GeSi7 [R-3m], +0.8% biaxial strain in the (0001) plane
functional: vdW-DF3-opt2
mean density of states in a window of roughly ±0.2 eV centred on E_F: 0.460 states/eV per atom
elastic strain energy: 1.297 meV/atom
average in-plane normal stress (+ tensile, − compressive): 1.170 GPa

orthorhombic HfZr₂TiO₈ (hafnium zirconium titanium oxide) [C222, #21], -1.5% isotropic strain within the (010) plane
functional: LDA
atomic volume: 13 Å^3/atom

rocksalt CdTe, +1.5% biaxial strain in (111), no Poisson relaxation
functional: HSE
theoretical band gap: 0.0 eV
measured: unstrained CdTe (F-43m): band gap = 1.5 eV (bulk)

tetragonal ordered Nb₀.₇₅Ta₀.₂₅Ti [P4/mmm, #123]
functional: MACE-MPA-0 (machine-learned potential)
remark: doubtful: it relaxed to a cell whose proportions differ from the given one's by over 8%
bulk modulus: 106 GPa

rhombohedral W-Co-Ni compound W₂Co₃Ni₃ [R32, #155], +0.75% isotropic strain within the (0001) plane
functional: EAM (force field)
elastic strain energy: 1.229 meV/atom
average in-plane normal stress (+ tensile, − compressive): 2.066 GPa

monoclinic Fe-Pd-Pt-Ni compound Fe₃Pd₃Pt₂Ni₂ [Pm, #6], [100], [010] shear strain component = +3.6%
functional: GGA-PBEsol
mean density of states in a window of roughly ±0.2 eV centred on E_F: 0.958 states/eV per atom
spin polarization near the Fermi level: -55.58 %
highest spin magnetic moment among all atomic sites: 2.955 μ_B
elastic strain energy: 4.095 meV/atom
shear stress: 2.816 GPa

cubic GaSe (gallium selenide) [Fm3̄m, #225]
functional: PET-OMat-S (machine-learned potential)
energy difference ΔE with respect to the I4/mmm phase: -2.22 meV/atom

monoclinic Pb₆CdSnSe₈ (lead cadmium tin selenide) [P2/m, #10]
functional: SevenNet-0 (machine-learned potential)
ΔH_f: -0.5 eV atom⁻¹

orthorhombic Fe-Ir-Co compound FeIr₂Co [Pmmn, #59]
functional: GGA-PBEsol
remark: doubtful
net magnetization: 0.6 μ_B/atom

tetragonal LiO₂I [P4₂/ncm, #138]
functional: SevenNet-l3i5+D3(BJ) (machine-learned potential)
Hill-averaged shear modulus G_H: 20.57 GPa
Young's modulus (Voigt–Reuss–Hill average): 54.77 GPa
elastic constant C11: 83.72 GPa
elastic constant C12: 66.47 GPa
elastic constant C13: 34.02 GPa
elastic constant C33: 66.46 GPa

rhombohedral ScInSeTe₂ [R3̄m, #166]
functional: HSE06+D3(BJ)
mean density of states in a window of roughly ±0.2 eV centred on E_F: 0.108 states/eV per atom

Zr3PdNi3P4 [Pm]
functional: PET-OMat-S (machine-learned potential)
atomic volume: 15 Å^3/atom

InSc3N4 [Imm2]
functional: RPA@r2SCAN
ΔH_f: -1.4 eV atom⁻¹

tetragonal Pt-Pd-Fe compound PtPd₃Fe₄ [I4/mmm, #139]
functional: PBEsol+DMFT
highest long-lived on-site d-electron moment in the paramagnetic (PM) phase: 2.672 μ_B
largest unscreened (instantaneous) d-shell local moment: 2.857 μ_B

monoclinic MnFeCo₃PtNi₂ [P2/m, #10], +3.6% isotropic strain within the (001) plane
functional: PBEsol+SOC
net magnetization: 1.5 μ_B/atom

rhombohedral MgIn₂HfO₆ (magnesium indium hafnium oxide) [R3̄, #148], in the MgLa₂HfO₆ lattice
functional: GGA-PBEsol
bulk modulus: 98 GPa